Simulation summary

monoclinic ordered Zr₀.₈Ti₀.₂C (100) (space group C2/m), 4.7 Å film
functional: DFT-PBE
work function: 3.7 eV

monoclinic PdS₂Se₄Ta₂ (space group C2/m), two-dimensional crystal, 1 layer
functional: vdW-DF-C09
work function: 5.4 eV

NbWSe3Te (space group P3m1), Bi substituting for Nb, 1 in 4
functional: rev-vdW-DF2
remark: doubtful
DOS within ~0.4 eV of EF: 0.330 states/eV per atom

B32 lithium aluminide
functional: r2SCAN+D3(BJ)
cell volume per atom: 16 A^3/atom

tetragonal ordered In₀.₅Al₀.₅Sb (space group P4̄m2), germanium substitutional on antimony, 1 in 16
functional: DFT-PBE
remark: doubtful: it includes the strain energy of another functional's geometry
ΔE_sub: 0.7 eV

Rb2OsBr6 (space group Fm-3m), (111) surface, 17.9 Å film
functional: DFT (r2SCAN)
remark: doubtful: it includes the strain energy of another functional's geometry
surface energy γ: 0.1 J/m^2

rhombohedral IPZn₂ (space group R3m), two-dimensional crystal, 1 layer
functional: PBE+D3(BJ)
⟨dNN⟩: 2.408 angstrom
thickness t measured between outermost atomic centres: 3.809 angstrom
lattice parameter along the a axis: 4.045 angstrom

monoclinic CoPdSi₂ (100) (space group P2₁), 9.3 Å film
functional: DFT (r2SCAN)
remark: doubtful: it includes the strain energy of another functional's geometry
surface energy γ: 1.0 J/m^2

cubic GePb (110) (space group F4̄3m), 11.4 Å film
functional: optB88-vdW
computed band-gap energy: 0.0 eV

trigonal lanthanum yttrium oxide (space group P3m1)
functional: HSE06@PBE
computed band-gap energy: 5.9 eV

trigonal BrPTi (space group P3m1)
functional: r2SCAN+D3(BJ)-ATM
hole eff. mass (directional harmonic avg.): 0.967 m_e

rhombohedral SbScSe₂Te (space group R3m)
functional: PBE+D3(BJ)
computed largest Eg near the Fermi energy: 0.517 eV
computed occupied-unoccupied gap: 0.517 eV

orthorhombic CoNi₂Si₆ (001) (space group Immm), 5.7 Å film
functional: DFT (r2SCAN)
work function: 5.2 eV

B1 gadolinium mononitride (001), 9.8 Å film
functional: PET-OMat-S (machine-learned potential)
surface energy γ: 0.8 J/m^2

tetragonal ordered Al₄Sb₀.₅As₂.₅Bi (space group I4̄2m)
functional: PET-OMAD-S (machine-learned potential)
modulus of rigidity (Hill average): 29.77 GPa
Hill-averaged Young's modulus: 76.00 GPa
frequency of the highest optical mode at Γ in the computed cell: 356.8 cm^-1
mixing energy relative to Al₄Sb₃Bi and Al₄As₃Bi in the P4̄m2 structure: 8.851 meV/atom
Poisson's ratio (Hill): 0.277
polycrystalline longitudinal sound velocity: 4.591 km/s

monoclinic CoFe₂MnNi₂ (001) (space group P2/m), 6.1 Å film
functional: DFT-PBE
DOS within ~0.2 eV of EF: 0.732 states/eV per atom
largest local magnetic moment (spin contribution): 3.114 μ_B